First-principles data

Ni<sub>4</sub>Pt<sub>3</sub> (Immm)
functional: r2SCAN
permittivity at 633 nm (ε1): -17
permittivity at 633 nm (ε2): 24

MnGe (manganese monogermanide) (P6/mmm)
functional: r2SCAN
absorption of a small sphere in water (400 to 700 nm): 16 μm²/μm³
absorption of a small sphere in water (700 to 1350 nm): 5.3 μm²/μm³

Ta<sub>7</sub>W (R-3m)
functional: r2SCAN
mean Bader charge (Ta): 0.11 e
mean Bader charge (W): -0.80 e

Ti<sub>6</sub>P<sub>2</sub>O (C2/m)
functional: r2SCAN
field gradient Vzz (P): 1.98 ×10²¹ V/m²
field gradient's asymmetry (P): 0.36
field gradient Vzz (O): 2.71 ×10²¹ V/m²
field gradient's asymmetry (O): 0.36
quadrupole coupling size (O): 1.68 MHz
highest NQR line (O): 0.491 MHz